Calculated properties

Within r2SCAN, AgH<sub>4</sub>KTl<sub>2</sub> (Imm2, No. 44) (remark: doubtful: the cell and its end members may not have kept one structure) is found to have a formation energy referenced to the Imm2 phases of Tl<sub>3</sub>AgH<sub>4</sub> and K<sub>3</sub>AgH<sub>4</sub> of -15.68 meV/atom.